Calculated properties

Within HSE06 on r²SCAN geometries, an O atom (bonded to 3 In and 1 Ga at 1.93 to 2.27 Å) in indium gallium oxide (amorphous, 3 In per 1 Ga) (undefected host, quenched structure no. 8) (remark: such values missed their lab check; a learned potential made the glass) is found to have an oxygen-17 quadrupolar coupling C_Q of 1.56 MHz.

An O atom (bonded to 2 In and 2 Zn at 2.00 to 2.18 Å) in amorphous In-Ga-Zn oxide (In:Ga:Zn = 2:1:3) (defect-free, quenched sample 6) was studied in HSE06 on r²SCAN geometries (remark: such values missed their lab check; a learned potential made the glass), where its oxygen-17 quadrupolar coupling C_Q equals 1.87 MHz.

Within HSE06 on r²SCAN geometries, an O atom (bonded to 1 In, 1 Ga and 1 Zn; 3.59 Å from the defect) at an O vacancy holding one H (charge +1; as H on metal; the missing O was bonded to 2 In and 1 Ga; nearest metals Ga at 1.9 Å, In at 1.9 Å, In at 2.5 Å, Ga at 2.9 Å and Zn at 3.0 Å) in a-InGaZnO (In:Ga:Zn = 2:3:1) (remark: such values missed their lab check; a learned potential made the glass) is found to have an oxygen-17 quadrupolar coupling C_Q of -5.38 MHz.

An O atom (bonded to 3 Ga; 2.74 Å from the defect) at an O vacancy (charge 0; the missing O was bonded to 2 Ga and 1 Zn; nearest metals Zn at 1.3 Å, Ga at 1.5 Å, Ga at 2.9 Å, Ga at 3.2 Å and Ga at 3.3 Å) in a-InGaZnO (In:Ga:Zn = 1:4:1) was studied in LAK on r²SCAN geometries (remark: such values missed their lab check; a learned potential made the glass), where its oxygen-17 quadrupolar coupling C_Q equals 4.69 MHz.

Within r²SCAN, an O atom (bonded to 2 In and 2 Zn; 3.14 Å from the defect) at an O vacancy (charge 0; the missing O was bonded to 1 In and 3 Zn; nearest metals Zn at 1.8 Å, Zn at 1.9 Å, In at 2.2 Å, Zn at 2.8 Å and Zn at 3.4 Å) in indium zinc oxide (amorphous, 1 In per 3 Zn) (remark: such values missed their lab check; a learned potential made the glass; the sign means little, as η is near 1) is found to have an oxygen-17 quadrupolar coupling C_Q of 1.06 MHz and a quadrupolar asymmetry of 0.97.

An O atom (bonded to 2 Ga and 1 Zn; 2.96 Å from the defect) at an O vacancy holding one H (charge +1; as H on metal; the missing O was bonded to 2 Ga and 1 Zn; nearest metals Zn at 1.7 Å, Ga at 1.8 Å, Ga at 3.1 Å, Ga at 3.3 Å and Ga at 3.3 Å) in gallium zinc oxide (amorphous, 2 Ga per 1 Zn) was studied in r²SCAN (remark: such values missed their lab check; a learned potential made the glass), where its oxygen-17 quadrupolar coupling C_Q equals 5.54 MHz and its quadrupolar asymmetry equals 0.45.

Within LAK on r²SCAN geometries, an O atom (bonded to 4 In; 2.91 Å from the defect) at an O vacancy with one H 2.1 Å away (charge -1; as H on metal; the missing O was bonded to 3 In; the metals nearest to the vacant site are In at 1.6 Å, In at 1.8 Å, In at 2.1 Å, In at 3.6 Å and In at 3.8 Å) in am-In2O3 (remark: such values missed their lab check; a learned potential made the glass; it may ionize in a larger cell; metals trap two of the electrons, and in HSE06 such forms are almost never as stable as charge +1) is found to have an oxygen-17 quadrupolar coupling C_Q of 2.46 MHz.

Within HSE06 on r²SCAN geometries, an O atom (bonded to 4 Zn at 1.91 to 2.07 Å) in gallium zinc oxide (amorphous, 1 Ga per 5 Zn) (undefected host, quenched structure no. 4) (remark: such values missed their lab check; a learned potential made the glass) is found to have an oxygen-17 quadrupolar coupling C_Q of -2.25 MHz.

An O atom (neighbours Zn at 1.88 Å (which has 4 O), Zn at 2.01 Å (5 O), In at 2.12 Å (6 O); 2.95 Å from the defect) at an O vacancy (charge +2; the missing O was bonded to 2 In and 1 Zn; nearest metals In at 2.1 Å, Zn at 2.4 Å, In at 3.0 Å, Zn at 3.0 Å and In at 3.2 Å) in amorphous In-Zn oxide (In:Zn = 2:1) was studied in HSE06 on r²SCAN geometries (remark: such values missed their lab check; a learned potential made the glass; includes a lasting rearrangement of the glass), where its oxygen-17 quadrupolar coupling C_Q equals 4.61 MHz and its quadrupolar asymmetry equals 0.58.

Within r²SCAN, an O atom (bonded to 3 In and 1 Zn at 1.96 to 2.45 Å) in a-InGaZnO (In:Ga:Zn = 2:1:2) (undefected host, quenched structure no. 7) (remark: such values missed their lab check; a learned potential made the glass; the sign means little, as η is near 1) is found to have an oxygen-17 quadrupolar coupling C_Q of -1.86 MHz and a quadrupolar asymmetry of 0.90.

An O atom (bonded to 2 In and 1 Ga; 3.75 Å from the defect) at an O vacancy holding two H (charge 0; as two H on metals; the missing O was bonded to 2 In and 1 Ga; nearest metals Ga at 1.9 Å, In at 2.0 Å, In at 2.1 Å, In at 3.4 Å and In at 3.8 Å) in indium gallium oxide (amorphous, 2 In per 1 Ga) was studied in r²SCAN (remark: such values missed their lab check; a learned potential made the glass; the structure isn't a minimum in HSE06; includes a lasting rearrangement of the glass), where its oxygen-17 quadrupolar coupling C_Q equals 4.33 MHz and its quadrupolar asymmetry equals 0.78.

Within HSE06 on r²SCAN geometries, an O atom (bonded to 1 Ga and 2 Zn; 3.86 Å from the defect) at interstitial H (charge -1; as a hydroxyl; nearest metals Zn at 2.6 Å, Ga at 2.6 Å, Zn at 2.7 Å, Zn at 2.8 Å and Ga at 2.9 Å) in amorphous Ga-Zn oxide (Ga:Zn = 1:1) (remark: such values missed their lab check; a learned potential made the glass; metals trap two of the electrons) is found to have an oxygen-17 quadrupolar coupling C_Q of 5.27 MHz.

Within r²SCAN, an O atom (neighbours Ga at 1.87 Å (which has 4 O), Zn at 2.01 Å (4 O), Zn at 2.01 Å (3 O), Zn at 2.02 Å (4 O); 2.73 Å from the defect) at interstitial H (charge -1; as H on metal; nearest metals Zn at 1.6 Å, In at 2.6 Å, Zn at 2.7 Å, Ga at 3.1 Å and Zn at 3.1 Å) in a-InGaZnO (In:Ga:Zn = 5:1:6) (remark: such values missed their lab check; a learned potential made the glass; usually not the lowest form at this charge; includes a lasting rearrangement of the glass) is found to have an oxygen-17 quadrupolar coupling C_Q of -3.20 MHz and a quadrupolar asymmetry of 0.49.

Within r²SCAN, an O atom (bonded to 1 In and 2 Ga; 2.95 Å from the defect) at an O vacancy (charge +2; the missing O was bonded to 2 Ga; nearest metals Ga at 1.9 Å, Ga at 2.7 Å, Ga at 2.8 Å, In at 2.8 Å and Ga at 3.1 Å) in indium gallium oxide (amorphous, 1 In per 2 Ga) (remark: such values missed their lab check; a learned potential made the glass) is found to have an oxygen-17 quadrupolar coupling C_Q of 4.57 MHz and a quadrupolar asymmetry of 0.77.

An O atom (bonded to 3 In and 1 Ga; to 3 In, 1 Ga and 1 Zn without the defect; 3.53 Å from the defect) at an O vacancy holding two H (charge +2; as one H on metal and a hydroxyl; the missing O was bonded to 1 In, 2 Ga and 1 Zn; nearest metals Ga at 1.7 Å, Zn at 2.0 Å, In at 2.2 Å, Ga at 2.9 Å and In at 3.8 Å) in amorphous In-Ga-Zn oxide (In:Ga:Zn = 2:1:1) was studied in r²SCAN (remark: such values missed their lab check; a learned potential made the glass), where its oxygen-17 quadrupolar coupling C_Q equals 2.19 MHz and its quadrupolar asymmetry equals 0.37.

An O atom (bonded to 3 Ga; 2.44 Å from the defect) at an O vacancy holding one H (charge -1; as H on metal; the missing O was bonded to 3 Ga; nearest metals Ga at 1.9 Å, Ga at 2.0 Å, Ga at 2.2 Å, Ga at 3.0 Å and Ga at 3.2 Å) in am-Ga2O3 was studied in r²SCAN (remark: such values missed their lab check; a learned potential made the glass; metals trap two of the electrons), where its oxygen-17 quadrupolar coupling C_Q equals 4.40 MHz and its quadrupolar asymmetry equals 0.72.

Within r²SCAN, an O atom (bonded to 1 In, 1 Ga and 2 Zn at 1.85 to 2.28 Å) in a-InGaZnO (In:Ga:Zn = 1:3:6) (undefected host, quenched structure no. 5) (remark: such values missed their lab check; a learned potential made the glass; the sign means little, as η is near 1) is found to have an oxygen-17 quadrupolar coupling C_Q of -2.96 MHz and a quadrupolar asymmetry of 0.98.

An O atom (bonded to 1 In and 2 Ga; 3.23 Å from the defect) at interstitial H (charge -1; as H on metal; nearest metals In at 1.8 Å, In at 2.1 Å, In at 3.1 Å, Ga at 3.3 Å and Ga at 3.3 Å) in indium gallium oxide (amorphous, 1 In per 1 Ga) was studied in r²SCAN (remark: such values missed their lab check; a learned potential made the glass; usually not the lowest form at this charge; includes a lasting rearrangement of the glass), where its oxygen-17 quadrupolar coupling C_Q equals 5.13 MHz and its quadrupolar asymmetry equals 0.23.

Within LAK on r²SCAN geometries, an O atom (bonded to 3 Ga; 2.74 Å from the defect) at an O vacancy (charge 0; the missing O was bonded to 3 Ga; nearest metals Ga at 1.4 Å, Ga at 1.6 Å, Ga at 2.0 Å, Ga at 2.8 Å and Zn at 3.1 Å) in amorphous Ga-Zn oxide (Ga:Zn = 5:1) (remark: such values missed their lab check; a learned potential made the glass) is found to have an oxygen-17 quadrupolar coupling C_Q of 4.39 MHz.

An O atom (bonded to 4 In; 3.27 Å from the defect) at an O vacancy (charge +2; the missing O was bonded to 4 In; nearest metals In at 2.1 Å, In at 2.2 Å, In at 2.5 Å, In at 2.7 Å and In at 3.0 Å) in amorphous In-Ga-Zn oxide (In:Ga:Zn = 10:1:1) was studied in HSE06 on r²SCAN geometries (remark: such values missed their lab check; a learned potential made the glass; includes a lasting rearrangement of the glass), where its oxygen-17 quadrupolar coupling C_Q equals 3.95 MHz.

Within HSE06 on r²SCAN geometries, an O atom (bonded to 1 In and 2 Ga; 3.37 Å from the defect) at an O vacancy (charge 0; the missing O was bonded to 2 In, 1 Ga and 1 Zn; nearest metals Zn at 1.5 Å, Ga at 1.7 Å, In at 2.2 Å, In at 2.7 Å and In at 3.2 Å) in a-InGaZnO (In:Ga:Zn = 3:2:1) (remark: such values missed their lab check; a learned potential made the glass) is found to have an oxygen-17 quadrupolar coupling C_Q of 6.19 MHz.

Within r²SCAN, an O atom (bonded to 1 In and 2 Ga; 3.58 Å from the defect) at an O vacancy holding one H (charge -1; as H on metal; the missing O was bonded to 1 In and 2 Ga; nearest metals Ga at 1.7 Å, Ga at 1.8 Å, In at 2.4 Å, Zn at 2.8 Å and Zn at 3.2 Å) in amorphous InGaZnO4 (remark: such values missed their lab check; a learned potential made the glass; metals trap two of the electrons, and in HSE06 such forms are almost never as stable as charge +1) is found to have an oxygen-17 quadrupolar coupling C_Q of 5.88 MHz and a quadrupolar asymmetry of 0.10.

Within HSE06 on r²SCAN geometries, an O atom (bonded to 2 In and 2 Zn; 3.91 Å from the defect) at interstitial H (charge +1; as a hydroxyl; nearest metals Zn at 2.4 Å, In at 2.5 Å, Zn at 2.7 Å, In at 2.8 Å and Ga at 2.8 Å) in a-InGaZnO (In:Ga:Zn = 3:1:2) (remark: such values missed their lab check; a learned potential made the glass) is found to have an oxygen-17 quadrupolar coupling C_Q of 1.53 MHz.

An O atom (bonded to 1 In and 3 Zn at 1.91 to 2.19 Å) in a-InGaZnO (In:Ga:Zn = 1:1:2) (undefected host, quenched structure no. 8) was studied in HSE06 on r²SCAN geometries (remark: such values missed their lab check; a learned potential made the glass), where its oxygen-17 quadrupolar coupling C_Q equals 1.24 MHz.

Within LAK on r²SCAN geometries, an O atom (bonded to 1 In and 2 Ga; 3.59 Å from the defect) at interstitial H (charge +1; as a hydroxyl; nearest metals Ga at 2.4 Å, Ga at 2.5 Å, Ga at 2.6 Å, Ga at 3.0 Å and Ga at 3.4 Å) in indium gallium oxide (amorphous, 1 In per 5 Ga) (remark: such values missed their lab check; a learned potential made the glass) is found to have an oxygen-17 quadrupolar coupling C_Q of 5.57 MHz.

An O atom (bonded to 2 In and 2 Ga; to 2 In and 1 Ga without the defect; 3.44 Å from the defect) at interstitial H (charge +1; as a hydroxyl; nearest metals Zn at 2.3 Å, In at 2.6 Å, In at 2.6 Å, In at 2.6 Å and In at 3.0 Å) in a-InGaZnO (In:Ga:Zn = 3:1:1) was studied in r²SCAN (remark: such values missed their lab check; a learned potential made the glass; the structure isn't a minimum in HSE06; includes a lasting rearrangement of the glass), where its oxygen-17 quadrupolar coupling C_Q equals -3.84 MHz and its quadrupolar asymmetry equals 0.77.

Within HSE06 on r²SCAN geometries, an O atom (bonded to 3 In; 3.01 Å from the defect) at interstitial H (charge +1; as a hydroxyl; nearest metals In at 2.6 Å, In at 2.8 Å, In at 2.9 Å, In at 2.9 Å and In at 3.1 Å) in indium zinc oxide (amorphous, 5 In per 1 Zn) (remark: such values missed their lab check; a learned potential made the glass) is found to have an oxygen-17 quadrupolar coupling C_Q of 5.90 MHz.

An O atom (bonded to 3 Ga; 3.81 Å from the defect) at an O vacancy (charge 0; the missing O was bonded to 2 Ga and 1 Zn; nearest metals Zn at 1.5 Å, Ga at 1.9 Å, Ga at 2.4 Å, Ga at 2.9 Å and Zn at 3.2 Å) in gallium zinc oxide (amorphous, 1 Ga per 2 Zn) was studied in LAK on r²SCAN geometries (remark: such values missed their lab check; a learned potential made the glass; includes a lasting rearrangement of the glass), where its oxygen-17 quadrupolar coupling C_Q equals 4.12 MHz.

Within HSE06 on r²SCAN geometries, an O atom (bonded to 3 In and 1 Zn at 1.90 to 2.47 Å) in a-InGaZnO (In:Ga:Zn = 1:3:2) (undefected host, quenched structure no. 6) (remark: such values missed their lab check; a learned potential made the glass) is found to have an oxygen-17 quadrupolar coupling C_Q of -2.34 MHz.

An O atom (bonded to 1 In, 1 Ga and 1 Zn at 1.82 to 2.05 Å) in a-InGaZnO (In:Ga:Zn = 1:2:1) (undefected host, quenched structure no. 6) was studied in r²SCAN (remark: such values missed their lab check; a learned potential made the glass), where its oxygen-17 quadrupolar coupling C_Q equals 4.98 MHz and its quadrupolar asymmetry equals 0.57.